First-principles data

Formula  System  Method  Harmonic frequency of the highest-energy normal mode [1/cm]
[MoO$_{3}$(C$_{2}$H$_{3}$O$_{2}$)(C$_{2}$H$_{4}$O$_{2}$)]⁻(aq)  distorted octahedral, singlet, ligand bound by 3 carboxyl O, protonated at carboxyl O; ligand, in any protonation state: acetate  B3LYP-D4/C-PCM with no outer waters  3182
[Mg(C$_{3}$H$_{2}$O$_{4}$)(H$_{2}$O)$_{4}$] species in an aqueous medium  octahedral, singlet, ligand bound by 2 carboxyl O; ligand, in any protonation state: malonate  B3LYP-D4/C-PCM with no outer waters  3843